{"formula": "La6N2O2Se3S", "sg": "Cm", "xc": "r²SCAN+D3(BJ)-ATM", "computed energy band gap [eV]": 2.3}
{"formula": "TaCo₂Ni", "sg": "P4/mmm", "xc": "r²SCAN", "lowest zone-centre optic mode frequency (negative when imaginary) [cm^-1]": 163.1}